compound  system  functional  remark  length of the shortest silicon–silicon bond [angstrom]  longest Si–Si bond [angstrom]  Si(surface)-Cl(adsorbate) bond distance [angstrom]
bare Si(100), with buckled dimers (p(2×2))  surface Si atom (bonded to 3 Si, and to Cl of the adsorbate; 0.4 Å below the adsorbate-free surface's top heavy atom) beside reacted SiCl2 (split into ClSi (on Si) and Cl (on Si)), coverage 0.85 per nm²  r²SCAN+rVV10  other products may be lower  2.35  2.40  2.08